| Formula | Space group | Method | Remark | Result |
|---|---|---|---|---|
| V₅Mn₄Ga | P4/mmm | r2SCAN | - | B0 96 GPa |
| Sb₂O₂S | P2₁/m | r2SCAN+rVV10 | - | principal EFG component Vzz at the S site -15.2 ×10²¹ V/m²; η of the EFG at S 0.13; S NQCC (absolute value) 25.5 MHz; highest ν_NQR(S) 12.8 MHz |
| Cu₄AgAu | F4̄3m | r2SCAN | - | closest Cu–Cu contact distance 2.43 angstrom; shortest Cu–Ag bond length 2.85 angstrom; shortest Cu–Au bond length 2.85 angstrom |
| SrYNi₂P₂ | P3̄m1 | r2SCAN | - | plasma energy ħω_p 3.74 eV; square root of the mean-square Fermi velocity 5.80 ×10⁵ m/s; ρ0 × λ 21.1 ×10⁻¹⁶ Ω m²; ωp,min 0.79 eV; maximum plasma energy ħω_p 4.55 eV; ρ0λ along the best axis 14.4 ×10⁻¹⁶ Ω m² |
| CaSc3Ru2 | P4/mmm | r2SCAN | - | number of electrons in occupied 3d states per Sc atom 1.8; scandium 3d band centre (filled states only, Fermi level at zero) -1.74 eV; number of electrons in occupied 4d states per Ru atom 7.6; ruthenium 4d band centre (filled states only, Fermi level at zero) -1.97 eV |
| FrAlTe₂ | C2/c | r2SCAN+rVV10 | - | me* 0.59 m_e |
| CsKNaI3 | P21/m | r2SCAN+rVV10 | - | average net Bader charge per Cs atom 0.83 e; average net Bader charge per K atom 0.82 e; average net Bader charge per Na atom 0.85 e; average net Bader charge per I atom -0.83 e |
| NiCuP | F4̄3m | r2SCAN | - | C11 231 GPa; C12 130 GPa; C44 68.0 GPa |
| Ho3Pd2Ga9 | Immm | r2SCAN | - | electronic DOS at the Fermi energy 0.17 per eV per atom |
| Sr₄GeTeBr₂ | P2/m | r2SCAN+rVV10 | - | average net Bader charge per Sr atom 1.43 e; average net Bader charge per Ge atom -2.37 e; average net Bader charge per Te atom -1.50 e; average net Bader charge per Br atom -0.92 e |
| Cu2Au2In | C2/m | r2SCAN | - | absorption cross section per unit volume of a small sphere in water from 400 to 700 nm 23 μm²/μm³; absorption cross section per unit volume of a small sphere in water from 700 to 1350 nm 1.7 μm²/μm³ |
| KTl₂WCl₈ | P2/m | r2SCAN+U+rVV10 | - | average net Bader charge per K atom 0.88 e; average net Bader charge per Tl atom 0.77 e; average net Bader charge per W atom 2.32 e; average net Bader charge per Cl atom -0.59 e |
| HfTa₂Si | Cmcm | r2SCAN | metallic, and in good metals electrons carry most of the heat | bulk-to-shear modulus ratio 1.99; longitudinal sound velocity vL 4.82 km/s; shear sound velocity 2.65 km/s; average sound velocity 2.95 km/s; Debye temperature θD 336 K; minimal lattice thermal conductivity (k_min) 0.82 W m-1 K-1 |
| NiIBr₄ | C2/c | r2SCAN+U+rVV10 | - | Ni atomic magnetic moment μ(Ni) 1.52 Bohr magnetons; I atomic magnetic moment μ(I) -0.23 Bohr magnetons |
| Ba₃Zn₂Si₂ | C2/m | r2SCAN | - | electronic DOS at the Fermi energy 0.58 per eV per atom |
| NH₄Fe(SO₄)₂·2H₂O | P1 | r2SCAN+U+rVV10 shifted to the HSE06 gap | - | photon energy at which the direct absorption coefficient reaches 1 μm⁻¹ 3.64 eV; computed optical absorption onset relative to Eg 0.25 eV; photon energy at which the direct absorption coefficient reaches 10 μm⁻¹ 3.87 eV; 589 nm absorption coefficient due to k-conserving transitions 0.00 per μm; limiting efficiency of a 0.5-micrometre-thick solar cell based on the direct absorption spectrum 0.8 % |
| MnNi₂Rh | P4/mmm | r2SCAN | - | saturation magnetisation μ_0M_s 1.28 T; spin polarization at EF -1 % |
| CdFe2I2Br6 | P-3 | r2SCAN+U+rVV10 | - | effective mass of electrons in the (001) plane 22 m_e; effective mass of electrons along the crystallographic c axis 35 m_e |
| EuAmZrVO₆ | Cm | r2SCAN+U | - | computed electronic band gap 0.00 eV |
| La3YTe6 | Pnnm | r2SCAN+rVV10 | - | b-axis hole mass mh,b 0.21 m_e; hole effective mass along the c axis 0.73 m_e; hole effective mass along the a axis 0.81 m_e |
| LiAgRhCl₆ | P3̄1c | r2SCAN | - | Ag atomic magnetic moment μ(Ag) 0.16 Bohr magnetons; Rh atomic magnetic moment μ(Rh) 0.36 Bohr magnetons; Cl atomic magnetic moment μ(Cl) 0.06 Bohr magnetons |
| Li₂CeSnS₄ | P2/m | r2SCAN | - | average net Bader charge per Li atom 0.91 e; average net Bader charge per Ce atom 1.89 e; average net Bader charge per Sn atom 1.26 e; average net Bader charge per S atom -1.24 e |
| La₃Ir₂Cu₄ | C2/m | r2SCAN | - | La 5d contribution to N(EF) in states per eV per La atom 0.60; La 4f contribution to N(EF) in states per eV per La atom 0.052; Ir 5d contribution to N(EF) in states per eV per Ir atom 0.38; Cu 3d contribution to N(EF) in states per eV per Cu atom 0.11 |
| HfCoSi | Cmcm | r2SCAN | - | Hf 5d contribution to N(EF) in states per eV per Hf atom 0.34; Co 3d contribution to N(EF) in states per eV per Co atom 0.55; Si 3p contribution to N(EF) in states per eV per Si atom 0.16 |
| C₈H₁₈N₂S | P1̄ | r2SCAN+rVV10 | - | modulus of elasticity in shear 5.5 GPa; Young's modulus of elasticity 13.8 GPa; lateral contraction ratio ν 0.25; crystallographic density Dx 1.18 g/cm^3; bulk modulus −V(∂P/∂V) 8.9 GPa; universal elastic anisotropy index 0.64 |
| YbCN₂ | Pnma | r2SCAN shifted to the HSE06 gap | - | long-wavelength refractive index 2.30; optical permittivity ε_opt 5.29; n(589 nm) 2.58; long-wavelength birefringence 0.427; birefringence (λ = 589 nm) 0.495; photon energy at which the direct absorption coefficient reaches 1 μm⁻¹ 2.57 eV |
| YBi₂Cu₂O₄Se₂ | I4/mmm | r2SCAN | - | modulus of elasticity in shear 39.8 GPa; Young's modulus of elasticity 101 GPa; lateral contraction ratio ν 0.27; crystallographic density Dx 7.65 g/cm^3; bulk modulus −V(∂P/∂V) 66.7 GPa; universal elastic anisotropy index 0.83 |
| Ca₃Mg₃In₂Ga | P6̄2m | r2SCAN | - | mean Bader atomic volume of calcium 15.9 Å^3; mean Bader atomic volume of magnesium 11.3 Å^3; mean Bader atomic volume of indium 52.0 Å^3; mean Bader atomic volume of gallium 51.0 Å^3 |
| Rb₃KCu₂Sb₂ | Pm | r2SCAN+rVV10 | - | computed direct gap Eg,dir with spin-orbit coupling included 1.39 eV |
| SrMg₆Zn₂ | P4/mmm | r2SCAN | - | C11 50.1 GPa; C12 31.2 GPa; C13 37.8 GPa; C33 44.3 GPa; C44 36.6 GPa; C66 31.9 GPa |
| CrTiO₄(SO₄) | P1 | r2SCAN | - | electron DOS effective mass 3.9 m_e; 300 K effective density of conduction-band states NC 2e+20 per cm³; energy separation to the next conduction band 0.10 eV; density of states effective mass of holes 20 m_e; effective density of states in the valence band at 300 K 2.2e+21 per cm³; energy offset between the first and second valence bands 0.04 eV |
| ZnNiTiO₄ | Imma | r2SCAN+U | - | energy separation to the next valence band of the same spin 0.05 eV |